## Ga2SbAs in No. 46
DFT (LDA) results
remark: doubtful: it includes the strain energy of another functional's geometry
formation energy per atom: -0.11 eV atom⁻¹